Simulation summary

Q: What does PBEsol give for ZnCdMgS3 in Imm2?
A: The bulk modulus is 65 GPa.

Task: estimate the PBEsol result for Ga4NP2Sb in P3m1.
Answer: bulk modulus 80 GPa

Q: What does PBEsol give for TiNbRuAl5 in P4/mmm?
A: The bulk modulus is 142 GPa.

Task: estimate the HSE06 result for GaZnAgSr in R3m.
Answer: bulk modulus 42 GPa

Q: What does PET-OMat-S (machine-learned potential) give for Cu5Si in P-62m?
A: The bulk modulus is 141 GPa.

Task: estimate the PET-OMat-S (machine-learned potential) result for Ni2InSb in P-6m2.
Answer: bulk modulus 107 GPa

Task: estimate the PET-MAD-S 1.6 (machine-learned potential) result for Al2In2Sc3Zr in I4mm.
Answer: bulk modulus 72 GPa

Task: estimate the PET-OMAD-S (machine-learned potential) result for half-Heusler HfPtGe in F-43m.
Answer: bulk modulus 157 GPa

Task: estimate the PET-OMat-S (machine-learned potential) result for In3NaAs2Te2 in P-4m2.
Answer: bulk modulus 31 GPa

Q: What does PBEsol give for Sr2Zn2GeSn in P-6m2?
A: The bulk modulus is 46 GPa.

Task: estimate the rVV10 result for SnB2O3Br2 in P31m.
Answer: bulk modulus 48 GPa

Q: What does PET-OMAD-S (machine-learned potential) give for CsPSSe2 in Immm?
A: The bulk modulus is 8 GPa.

Q: What does MACE-MPA-0 (machine-learned potential) give for Nb3C2 in P4/mbm?
A: The bulk modulus is 287 GPa.

Q: What does SevenNet-l3i5 (machine-learned potential) give for Cu3Ta in Pm-3m?
A: The bulk modulus is 154 GPa.

Task: estimate the r²SCAN result for Sn2TiHf3 in Fmm2.
Answer: bulk modulus 118 GPa

Q: What does PET-OMAD-S (machine-learned potential) give for GaAl3Ta4Zr4 in Amm2?
A: The bulk modulus is 128 GPa.

Task: estimate the r²SCAN result for W3Mn3Si2 in R32.
Answer: bulk modulus 286 GPa

Q: What does PBEsol give for RuLiF6 in P312?
A: The bulk modulus is 27 GPa.

Q: What does PET-MAD-S 1.6 (machine-learned potential) give for Zn3Cd2Se2Te3 in R3m?
A: The bulk modulus is 46 GPa.

Task: estimate the PBEsol result for B4PBiSb2 in R3m.
Answer: bulk modulus 108 GPa

Task: estimate the PBEsol result for RhScLaSi2 in I-4m2.
Answer: bulk modulus 116 GPa

Task: estimate the PBEsol result for SnSi5C6 in P3m1.
Answer: bulk modulus 202 GPa

Q: What does PBEsol give for WTiB in Cmcm?
A: The bulk modulus is 254 GPa.

Task: estimate the PBEsol result for RbBaSb in P63/mmc.
Answer: bulk modulus 22 GPa

Q: What does SevenNet-l3i5 (machine-learned potential) give for ScCoRhSi2 in I-4m2?
A: The bulk modulus is 156 GPa.

Q: What does PBEsol give for Cu4Si in Cmmm?
A: The bulk modulus is 143 GPa.

Q: What does BEEF-vdW give for TiHfSe2Te2 in P-3m1?
A: The bulk modulus is 21 GPa.

Q: What does PBEsol give for Zn2Ba2O2SeTe in P3m1?
A: The bulk modulus is 52 GPa.

Q: What does PET-MAD-S 1.6 (machine-learned potential) give for Li2CdSiSeS2Te in P1?
A: The bulk modulus is 39 GPa.

Q: What does PBEsol give for Sr4O2SBr2 in C2/m?
A: The bulk modulus is 24 GPa.

Task: estimate the PBEsol result for Au5IrCr2 in I4/mmm.
Answer: bulk modulus 187 GPa

Q: What does PBEsol give for Li6KPO6 in R-3m?
A: The bulk modulus is 106 GPa.